DFT results

amorphous Al2O3 film surface with an areal OH density of 7.2/nm², reaction O-H* + MoO2Cl2 → O-MoO2Cl* + HCl at a full inhibitor layer of pyrrole (bound by pyrrole + OH* → C4H4N* + H2O; 2.7 per nm²), 1.11 nm² of surface per supercell by r²SCAN+rVV10 (remark: not checked against measurements; one patch of a glass that a learned potential made; the slab has a lower form) → transition-state energy (relative to the separated reactants) 0.14 eV, activation barrier (from the adsorbed state) 1.20 eV, reaction energy (from the separated reactants to the adsorbed products) -0.20 eV, reaction energy (from the separated reactants to the separated products) 0.09 eV
methylated amorphous SiO2 (a model of SiOCH), with 2.8 Si-CH3 and 1.4 OH per nm², reaction O-H* + Hf(NMe2)4 → O-Hf(NMe2)3* + HNMe2 (Hf(NMe2)4 = tetrakis(dimethylamido)hafnium) at a full inhibitor layer of (dimethylamino)trimethylsilane (bound by SiMe3(NMe2) + H* → SiC3H9* + C2H7N; 0.7 per nm²), 1.45 nm² cell by r²SCAN+rVV10 (remark: not checked against measurements; one patch of a glass that a learned potential made; the slab may have a lower form; the top may be a constrained point on the way into the layer) → transition-state energy (relative to the separated reactants) -0.28 eV
a-MoO3 with 4.1 OH/nm² (Mo native oxide model), reaction O-H* + SiMe3(NMe2) → O-SiMe3* + HNMe2 (SiMe3(NMe2) = (dimethylamino)trimethylsilane), 1.46 nm² of surface per supercell by r²SCAN+rVV10 (remark: this method missed its lab check on barriers; from a constrained structure, not a true saddle; one patch of a glass that a learned potential made) → transition-state energy (relative to the separated reactants) -0.62 eV
Si40C44H60 model of a-SiC:H at 42 at% H, reaction Si-C + HF → Si-F + H-C of one molecule with one Si-C bond, at one 1.91 Å bond picked for a low product, with the attacked Si bonded to 1 H and 3 C, and the leaving C to 1 H and 3 Si at angles of 101°, 103° and 131° to the bond by r²SCAN on r²SCAN+rVV10 geometries (remark: barely checked against measurements; the glass is a bond-switching model; probably about 0.2 eV too low, to judge by coupled cluster on molecules) → transition-state energy (relative to the free gas and the empty glass) 1.29 eV, activation barrier (from the molecule's lowest state beside the bond) 1.45 eV
Cu2O(100) with 5.6 bridging OH/nm² (model of native copper oxide), reaction O-[C3H9Si]* + HfCl4 → O-HfCl3* + [C3H9Si]Cl at a full inhibitor layer of (dimethylamino)trimethylsilane (bound by SiMe3(NMe2) + H* → SiC3H9* + C2H7N; 2.8 per nm²), less one molecule per cell,, 1.43 nm² of surface per supercell by r²SCAN+rVV10 (remark: not checked against measurements) → transition-state energy (relative to the separated reactants) 0.30 eV, activation barrier (from the adsorbed state) 2.03 eV, reaction energy (from the separated reactants to the adsorbed products) -0.56 eV, reaction energy (from the separated reactants to the separated products) -0.22 eV
amorphous Si3N4 with surface densities of 4.3 NH2 and 4.3 NH per nm², reaction [CHO2]* + MoO2Cl2 → Cl* + [CHO2]MoO2Cl at a full inhibitor layer of HCOOH (bound by HCOOH + NH2* → CHO2* + NH3; 4.3 per nm²), 1.16 nm² of surface per supercell by r²SCAN+rVV10 (remark: not checked against measurements; from a constrained structure, not a true saddle; its edge-sharing tetrahedra may be unusually reactive; one patch of a glass that a learned potential made; the slab has a lower form) → transition-state energy (relative to the separated reactants) -0.52 eV, activation barrier (from the adsorbed state) 0.47 eV
bare (100) face of TiN, reaction MoOF4 → MoOF3* + F* at a full inhibitor layer of aniline (bound by aniline → C6H6N* + ½ H2; 4.5 per nm²), less one molecule per cell,, 1.78 nm² of surface per supercell by optB88-vdW//r²SCAN+rVV10 (remark: not checked against measurements; from a constrained structure, not a true saddle) → transition-state energy (relative to the separated reactants) -3.23 eV, activation barrier (from the adsorbed state) -0.05 eV, shift of the transition-state energy by the inhibitor (inhibited less uninhibited surface, each at its best site) 0.32 eV
Si27C18O45H54 model of organosilicate glass (SiCOH) with a methyl-to-silicon ratio of 2:3, reaction Si-O + H2O → Si-OH + H-O of one molecule with one Si-O bond, scission of a representative 1.62 Å bond, with 3 O and 1 C around the attacked silicon and 2 Si subtending 150° at the leaving oxygen by rev-vdW-DF2 on r²SCAN+rVV10 geometries (remark: barely checked against measurements; the glass is a bond-switching model; probably about 0.2 eV too low, to judge by coupled cluster on molecules) → transition-state energy (relative to the free gas and the empty glass) 1.41 eV, activation barrier (from the molecule's lowest state beside the bond) 1.63 eV
clean (0001) surface of ruthenium, reaction Hf(NEtMe)4 → C12H31HfN4* + H* (by C-H scission; Hf(NEtMe)4 = tetrakis(ethylmethylamido)hafnium) at a full inhibitor layer of trimethoxy(propyl)silane (bound by Si(nPr)(OMe)3 → SiC6H15O3* + ½ H2; 1.9 per nm²), less one molecule per cell,, 1.57 nm² of surface per supercell by rev-vdW-DF2//r²SCAN+rVV10 (remark: not checked against measurements) → transition-state energy (relative to the separated reactants) -0.60 eV, activation barrier (from the adsorbed state) 0.96 eV, shift of the transition-state energy by the inhibitor (inhibited less uninhibited surface, each at its best site) 2.11 eV, reaction energy (from the separated reactants to the adsorbed products) -1.42 eV
clean (111) surface of copper, reaction Hf(NMe2)4 → Hf(NMe2)3* + NMe2* (Hf(NMe2)4 = tetrakis(dimethylamido)hafnium) at a full inhibitor layer of diethyl sulfide (bound by Et2S → C4H9S* + ½ H2; 2.7 per nm²), less one molecule per cell,, 1.48 nm² of surface per supercell by r²SCAN+rVV10 (remark: not checked against measurements; an unconfirmed saddle; the inhibitors move aside, over an unknown barrier) → transition-state energy (relative to the separated reactants) -0.32 eV, activation barrier (from the adsorbed state) 0.72 eV
clean (110) surface of tungsten, reaction [C4H10N]* + MoCl5 → Cl* + [C4H10N]MoCl4* at a full inhibitor layer of butylamine (bound by BuNH2 → C4H10N* + ½ H2; 6.1 per nm²), less one molecule per cell,, 1.48 nm² of surface per supercell by rev-vdW-DF2//r²SCAN+rVV10 (remark: not checked against measurements; the top may be a constrained point on the way into the layer) → transition-state energy (relative to the separated reactants) -0.57 eV
non-crystalline InGaZnO4, reaction Ga-O + H2 → Ga-H + H-O of one molecule with one Ga-O bond, at one 2.13 Å bond picked for a low transition state, with the attacked Ga bonded to 5 O, and the leaving O to 2 Zn, 1 In and 1 Ga at angles of 93°, 121° and 129° to the bond by PBE0-D3(BJ) on r²SCAN+rVV10 geometries (remark: barely checked against measurements; a learned potential made the glass; probably about 0.2 eV too low, to judge by coupled cluster on molecules; the search is unsure in glasses with a metal; reducing the cations instead may be far more favourable) → transition-state energy (relative to the free gas and the empty glass) 1.05 eV, activation barrier (from the molecule's lowest state beside the bond) 0.54 eV
amorphous HfO2 film surface with an areal OH density of 6.7/nm², reaction MoCl5 → MoCl4* + Cl* at a full inhibitor layer of acetylacetone (enol) (bound by Hacac + OH* → C5H7O2* + H2O; 3.3 per nm²), less one molecule per cell,, 1.19 nm² of surface per supercell by optB88-vdW//r²SCAN+rVV10 (remark: not checked against measurements; one patch of a glass that a learned potential made; the top may be a constrained point on the way into the layer) → transition-state energy (relative to the separated reactants) -0.32 eV, shift of the transition-state energy by the inhibitor (inhibited less uninhibited surface, each at its best site) 2.04 eV
hydrogenated amorphous silicon nitride (a-SiN:H, 20 at.% H, Si44N62H26 supercell), reaction Si-H + H2S → Si-SH + H2 of one molecule with one Si-H bond, one 1.48 Å bond chosen for a low-energy final state, first coordination shell 1 H + 3 N around the attacked Si and 1 Si around the leaving H by rev-vdW-DF2 on r²SCAN+rVV10 geometries (remark: barely checked against measurements; the glass is a bond-switching model; probably about 0.2 eV too low, to judge by coupled cluster on molecules) → transition-state energy (relative to the free gas and the empty glass) 1.25 eV, activation barrier (from the molecule's lowest state beside the bond) 1.95 eV
bare (001) face of TiSi2 in the C54 structure (Strukturbericht notation), reaction [C6H6N]* + HfCl4 → Cl* + [C6H6N]HfCl3 at a full inhibitor layer of aniline (bound by aniline → C6H6N* + H*; 4.5 per nm²), 1.57 nm² of surface per supercell by r²SCAN+rVV10 (remark: not checked against measurements; from a constrained structure, not a true saddle; the slab has a lower form) → transition-state energy (relative to the separated reactants) 1.07 eV, activation barrier (from the adsorbed state) 1.50 eV
amorphous TiO2 film surface with an areal OH density of 4.1/nm², reaction O-H* + Ti(NMe2)4 → O-Ti(NMe2)3* + HNMe2 (Ti(NMe2)4 = tetrakis(dimethylamido)titanium) at a full inhibitor layer of acetic acid (bound by AcOH + OH* → C2H3O2* + H2O; 4.1 per nm²), less one molecule per cell,, 1.46 nm² of surface per supercell by r²SCAN+rVV10 (remark: not checked against measurements; from a constrained structure, not a true saddle; one patch of a glass that a learned potential made) → transition-state energy (relative to the separated reactants) -0.84 eV
F-doped silicon oxide (SiOF) with 7 at.% F (amorphous Si36F8O68 model), reaction Si-F + H2O → Si-OH + HF of one molecule with one Si-F bond, at one typical bond of length 1.58 Å, where the Si under attack is bound to F at 1.58 Å and three O at 1.60, 1.61 and 1.61 Å, and the departing F to 1 Si by r²SCAN on r²SCAN+rVV10 geometries (remark: barely checked against measurements; the glass is a bond-switching model; probably about 0.2 eV too low, to judge by coupled cluster on molecules) → transition-state energy (relative to the free gas and the empty glass) 1.06 eV, activation barrier (from the molecule's lowest state beside the bond) 0.92 eV
bare WC(0001), ending in W, reaction SiMe3(NMe2) → SiMe3* + NMe2* (SiMe3(NMe2) = (dimethylamino)trimethylsilane), 0.88 nm² of surface per supercell by rev-vdW-DF2//r²SCAN+rVV10 (remark: r2SCAN+rVV10 missed its lab check on barriers; a higher saddle may lie on the way; an unconfirmed saddle) → transition-state energy (relative to the separated reactants) -0.57 eV